Computed values

crystal; space group; system; theory; remark; result
gas-phase dissociative electron attachment e⁻ + 1,3-C4F6 → CF2CFCFCF⁻ + F; -; parent molecule: hexafluoro-1,3-butadiene; PBE0-D3(BJ)//ωB97X-D3(BJ); not checked against measurements; thermochemical threshold at 0 K 2.95 eV
bare Ru(0001) surface; -; "reaction HfCp(NMe2)3 → C11H22HfN3* + H* (by C-H scission; HfCp(NMe2)3 = (cyclopentadienyl)tris(dimethylamido)hafnium) at a full inhibitor layer of methanesulfonic acid (bound by MeSO3H → CH3SO3* + ½ H2; 5.7 per nm²), A = 1.57 nm² per cell"; optB88-vdW//r2SCAN+rVV10; "not checked against measurements; a product has no bond to the surface, and might desorb; includes a rearrangement of the surface; the inhibitors move aside, over an unknown barrier"; reaction energy from the separated reactants to the adsorbed products -1.10 eV
SiO2/4H-SiC (polar faces, model 3); -; "O atom (bonded to 1 C at 1.46 Å and 1 Si at 1.65 Å with an angle of 110°; 0.6 Å into the amorphous SiO2 from the interface at the C face (000-1) of 4H-SiC) in a stack"; r2SCAN ΔSCF on HSE06 geometries; "atoms' shifts narrowly missed their lab check; one small model of the interface"; O 1s core-electron binding energy shift (ΔCEBE), with the a-SiO2 interior average set to zero -0.94 eV
scission of chemisorbed Ta(CO) into adsorbed Ta and adsorbed CO on Si-terminated TaSi2(10-12); -; -; harmonic transition-state theory on RPBE//rev-vdW-DF2; the surface itself rearranges; "log10 of the forward rate constant in s⁻¹ at 200 °C 3.2; log10 of the forward rate constant in s⁻¹ at 300 °C 5.0; log10 of the forward rate constant in s⁻¹ at 400 °C 6.3"
isolated Na⁰–Rb⁰ atom pair; -; lowest state found, impact parameter b = 0, vs. E_cm; scalar-relativistic MP2; not checked against measurements; "classical turning point at 1 eV 2.304 Å; classical turning point at 3 eV 1.961 Å; classical turning point at 10 eV 1.602 Å; classical turning point at 30 eV 1.287 Å; classical turning point at 100 eV 0.942 Å; classical turning point at 300 eV 0.698 Å"
reaction cyclo[CH(SiH2)CHCHCHCH]* → (Cp)* + SiH2* on Ni/Si-terminated NiSi(010) (axes b < a < c); -; -; r2SCAN+rVV10//rev-vdW-DF2; not checked against measurements; reaction energy for separately adsorbed reactants and products -0.47 eV
amorphous Al2O3 bearing 7.2 OH groups per square nanometer; -; "surface O atom (bonded to H and Al, and to Al of the adsorbate; level with the adsorbate-free surface's top heavy atom) beside intact adsorbed Al(NMe2)3, surface concentration Γ = 0.90 nm⁻²"; PBEsol ΔSCF on r2SCAN+rVV10 geometries; "its lab check passed, but had no case like this; one small patch, and a learned potential made the glass; the surface is metastable, as it has a lower form; at best metastable, as a reacted form is lower; a bond of the surface opens"; "E_B(O 1s) (adsorbate-free surface E_vac = 0, calibrated to one experimental line) 538.12 eV; O 1s chemical shift referenced to the substrate's own O 1s line 2.08 eV"
Al6Re intermetallic; Cmcm, no. 63; -; r2SCAN + spin-orbit coupling + Boltzmann transport; the same calculation in r2SCAN missed its lab check; "a-axis phonon-limited resistivity at 673 K 188 μΩ·cm; electrical resistivity due to phonon scattering at 673 K, current along b 101 μΩ·cm; phonon-limited electrical resistivity along c at 673 K 112 μΩ·cm; direction-averaged phonon-limited resistivity at 673 K 124 μΩ·cm"
low-density a-InGaZnO4 model with ρ = 5.24 g·cm⁻³; -; "Zn atom (neighbours O at 1.88 and 2.19 Å; H at 1.68 Å; nearest metal Ga at 2.54 Å; 1.68 Å from the defect) at an O vacancy holding one H (charge 0; as H on metal; the missing O was bonded to 1 In and 2 Zn; nearest metals Zn at 1.9 Å, In at 2.4 Å, Zn at 2.9 Å, Ga at 3.1 Å and Ga at 3.4 Å)"; r2SCAN; "a learned potential made the glass; the structure isn't a minimum in HSE06; this form is never the stable one in HSE06"; "s-projected atomic spin population (PAW sphere) 0.073 electrons; p-projected spin density integrated over the atomic PAW sphere 0.080 electrons; n_d↑ − n_d↓ in the atom's PAW sphere 0.006 electrons"
amorphous In-Ga-Zn oxide (In:Ga:Zn = 5:1:3); -; Zn atom (bonded to 4 O at 1.93 to 2.11 Å), defect-free, quenched sample 2; r2SCAN with semicore states; "such values missed their lab check; a learned potential made the glass"; electric quadrupole interaction constant C_Q(⁶⁷Zn) 31.1 MHz
methylated a-SiO2 (SiOCH model) with 2.8 Si-CH3 and 1.4 OH per nm²; -; "reaction C4H10O3P* + H2O → BuPO3H2 + OH* at a full inhibitor layer of butylphosphonic acid (bound by BuPO3H2 + OH* → PC4H10O3* + H2O; 0.7 per nm²), A = 1.45 nm² per cell"; optB88-vdW//r2SCAN+rVV10; "r2SCAN+rVV10 missed its lab check on layers' densities and losses; one patch of a glass that a learned potential made; the products lie above the transition state; the saddle covers only an earlier part of the step; the slab may have a lower form"; "ΔE‡ (from the adsorbed state) 0.66 eV; E_TS − E(separated reactants) 0.16 eV"
freestanding (011)-oriented monoclinic Hf0.5Zr0.5O2 (P21/c) thin film with a thickness of 8 cation layers; -; Hf/Zr alternating plane by plane, 2×1 in-plane cell, unpassivated; r2SCAN+rVV10; "the same calculation in HSE06 missed its lab check; the k-mesh can miss a band edge"; ionisation energy I from bulk E_v (mean of top and bottom faces) 6.31 eV
nickel disilicide; -; loosely packed step along the [11-2] direction on the (111) facet, fluorite structure, unreconstructed, terrace ending in a whole Si-Ni-Si layer, one layer high, from the vicinal (021) surface with terraces 3.8 Å wide, third lowest-energy edge termination in PBEsol at midway chemical potentials, whose least coordinated atom is Si with 4 neighbours, stoichiometric; r2SCAN+rVV10 on rescaled PBEsol geometries; such dipoles came out smaller than the few measured ones; step-edge dipole p_step per unit cell along the step (positive if the work function drops) -0.285 D
amorphous In-Ga-Zn-O (In:Ga:Zn = 4:2:3); -; "Ga atom (bonded to 5 O; 3.67 Å from the defect) at an O vacancy (charge +2; the missing O was bonded to 2 In and 2 Zn; nearest metals Zn at 2.3 Å, In at 2.5 Å, Zn at 2.6 Å, In at 3.1 Å and In at 3.3 Å)"; LAK on r2SCAN geometries; "such values missed their lab check; a learned potential made the glass"; ⁷¹Ga quadrupolar coupling constant C_Q 15.8 MHz
amorphous oxide of In and Ga in the atomic ratio 3:1; -; "O atom (bonded to 4 In; 3.99 Å from the defect) at an O vacancy holding two H (charge 0; as two H on metals; the missing O was bonded to 1 In and 2 Ga; nearest metals Ga at 1.9 Å, Ga at 2.0 Å, In at 2.3 Å, In at 3.2 Å and Ga at 3.2 Å)"; r2SCAN; "not checked against measurements; a learned potential made the glass; with the core hole its sign may differ"; "O 1s BE shift (initial state only) vs. mean O BE of the defect-free film -0.26 eV; O 1s binding energy shift in the initial-state approximation, relative to the same atom without the defect 0.06 eV"
4H-silicon carbide; -; O interstitial defect neighboring a F-on-C substitution, lowest formation energy configuration for each q; r2SCAN; not checked against measurements; "relaxation volume ΔV_rel of the 0 charge state 10.6 Å^3; dE_f/dε for biaxial strain in the (001) plane, tension positive, q = 0 -306 meV/%; minimum ∂E_form/∂ε over orientations, uniaxial tension along [100] with lateral relaxation, charge state 0 -139 meV/%; strain derivative of the defect formation energy for uniaxial stress along [100] (tensile strain positive), charge state 0, maximum over defect orientations -88 meV/%"
wurtzite GaN with 4.17% La on the cation sublattice; -; relaxed lattice parameters and positions (zero stress), one Ga46La2N48 SQS, no configurational averaging; LDA; not checked against measurements; thickness-mode electromechanical coupling coefficient kt² 2.0 %
amorphous In-Ga oxide (In:Ga = 1:1); -; "O atom (bonded to 3 Ga; 2.20 Å from the defect) at interstitial H (charge -1; as a hydroxyl; nearest metals In at 2.7 Å, In at 2.7 Å, Ga at 2.9 Å, In at 3.0 Å and In at 3.0 Å)"; r2SCAN; "such values missed their lab check; a learned potential made the glass; metals trap two of the electrons, and in HSE06 such forms are almost never as stable as charge +1"; "¹⁷O C_Q 4.26 MHz; EFG asymmetry parameter η 0.22"
gas-phase ion-pair formation e⁻ + B(tBu)Cl2 → BCl2⁻ + tBu⁺ + e⁻; -; -; ωB97M-V//ωB97X-D3(BJ); not checked against measurements; thermochemical threshold at 0 K 9.38 eV
gaseous MoBr(CO)4; -; name: bromotetracarbonylmolybdenum; ωB97X-D3(BJ); -; "Hirshfeld charge on Mo 0.34 e; Hirshfeld charge on Br -0.25 e; lowest carbonyl ligand Hirshfeld charge q(CO) -0.06 e; most positive carbonyl ligand charge (Hirshfeld) 0.03 e; spin population (Hirshfeld) of the molybdenum atom 0.59; spin population (Hirshfeld) of the bromine atom 0.08"
amorphous In-Ga-Zn-O (In:Ga:Zn = 4:1:1); -; "O atom (bonded to 4 In; 2.56 Å from the defect) at interstitial H (charge -1; as H on metal; nearest metals In at 1.8 Å, In at 1.9 Å, Zn at 3.1 Å, In at 3.3 Å and Ga at 3.3 Å)"; HSE06 on r2SCAN geometries; "such values missed their lab check; a learned potential made the glass; usually not the lowest form at this charge"; ¹⁷O C_Q -2.65 MHz
disilicon dinitride oxide; Cmc2_1, no. 36; H interstitial defect neighboring a F-on-O substitution, charge state -2, C1 symmetry; RPBE at r2SCAN's lattice; the structure may be metastable in r2SCAN; "d(H–Si) at the defect 1.567 Å; d(F–Si) at the defect 1.771 Å"
hafnium nitride; Fm-3m, no. 225; Ag interstitial defect; RPBE on r2SCAN geometries; "not checked against measurements; it pushes an atom of N off its site"; Ag defect formation energy (reference: elemental bulk Ag) 10.36 eV
formation of CH3* and SiH3* from SiH3CH3* on (021)-oriented C49-TiSi2 with silicon termination (axis convention a < c < b); -; -; rev-vdW-DF2; not checked against measurements; reaction energy for separately adsorbed reactants and products -1.11 eV